Computed values

We ran LDA on ZrRuSe in F-43m (on the lattice of ZrRuTe) and found that its theoretical band gap is 0.00 eV. We ran rSCAN on Ta6CN5 in P-31m, No. 162 and found that its theoretical band gap is 0.00 eV. We ran HSE06 on paramontroseite VO2 (+5.4% [001]/[100] shear strain) (remark: doubtful) and found that its theoretical band gap is 1.20 eV. Experimentally, unstrained VO2 (monoclinic) has a band gap of 0.7 eV (semiconducting phase below 68 C). When Ba3HfZr2O9 in P-3m1, No. 164 is calculated with SCAN0, the theoretical band gap is 5.95 eV. When Pd2InAl in P4/mmm is calculated with HISS, the theoretical band gap is 0.00 eV. When Ag3Si in C2/m, No. 12 is calculated with HSE06, the theoretical band gap is 0.00 eV. When Sr6S5Se in C2/m (+2.25% biaxial strain in the (001) plane, other dimensions held) is calculated with r2SCAN+D3(BJ)-ATM, the theoretical band gap is 2.86 eV. We ran r2SCAN+rVV10 on CdNbAu2 in P4/mmm and found that its theoretical band gap is 0.00 eV. When half-Heusler NbIrSn is calculated with LDA, the theoretical band gap is 0.59 eV. When rock-salt BaTe in Fm-3m, No. 225 (-0.75% equibiaxial strain in (001)) is calculated with WC, the theoretical band gap is 1.34 eV. When RhAsSe in P213, No. 198 (-0.75% equibiaxial strain in (111)) is calculated with vdW-DF, the theoretical band gap is 0.88 eV. When Ba2IBr3 in P-4m2 is calculated with HSE06, the theoretical band gap is 5.16 eV. When AgCuZnPbSe4 in I-4, No. 82 is calculated with r2SCAN+rVV10+SOC, the theoretical band gap is 0.00 eV. When PbSnTe2 in R3m, No. 160 (uniaxial strain ε = -2.4% along [1-100]) is calculated with HSE06, the theoretical band gap is 0.54 eV. When RuCu3 in Cmmm is calculated with PBEsol, the theoretical band gap is 0.00 eV. When SbInF6 in R-3, No. 148 is calculated with GW (G0W0@r2SCAN), the theoretical band gap is 5.60 eV. We ran BLYP on HfNb5N6 in P-6m2, No. 187 and found that its theoretical band gap is 0.00 eV. We ran r2SCAN on ScMoFe4 in F-43m, No. 216 (remark: doubtful) and found that its theoretical band gap is 0.00 eV. When TaNb3C2As2 in P3m1, No. 156 is calculated with r2SCAN, the theoretical band gap is 0.00 eV. We ran r2SCAN on Pd2Si in R-3m, No. 166 and found that its theoretical band gap is 0.00 eV. Experimentally, Pd2Si (P-62m) has a band gap of 0 eV (a metal, no gap). When MgIr2Sn2 in P-3m1, No. 164 (+0.75% equibiaxial strain in (11-20)) is calculated with HISS+SOC, the theoretical band gap is 0.00 eV. When MnAu2 in I4/mmm, No. 139 is calculated with HISS, the theoretical band gap is 0.00 eV. When Li2O in Pnma, No. 62 (uniaxial strain ε = -1% along [010]) is calculated with r2SCAN+D4, the theoretical band gap is 6.76 eV. Measurements on unstrained Li2O (Fm-3m) find a band gap of 8.0 eV (single crystal). We ran HSE06 on Hg4Zn4Se3S5 in P1, No. 1 and found that its theoretical band gap is 1.39 eV. When Zr2AuAg in I4/mmm, No. 139 (using the Zr2AuZn cell parameters) is calculated with HSE06, the theoretical band gap is 0.00 eV. When Zn3S2Te in I-4m2, No. 119 is calculated with PBEsol, the theoretical band gap is 1.12 eV. When ordered Si0.5Ge0.5 in Iba2, No. 45 is calculated with SCAN+rVV10, the theoretical band gap is 0.00 eV. Experimentally, Si0.5Ge0.5 (alloy, amorphous) has an optical gap of 1.45 eV (film, hydrogenated a-Si,Ge:H, about 50 at.% Ge, glow discharge, Tauc plot). When AlSeCl in P-1, No. 2 is calculated with HISS, the theoretical band gap is 4.89 eV. When MgTi2Cr in P4/mmm, No. 123 is calculated with HSE06, the theoretical band gap is 0.00 eV. We ran HSE06 on CaAg3Si2 in P6/mmm, No. 191 and found that its theoretical band gap is 0.00 eV. When Al2TeSe4 in I4/m, No. 87 (external pressure of 1 GPa) is calculated with LDA+SOC, the theoretical band gap is 1.24 eV. We ran r2SCAN+rVV10 on Sc4Co in I4/m, No. 87 (under biaxial strain of +1% in the (100) plane, other dimensions fixed) and found that its theoretical band gap is 0.00 eV.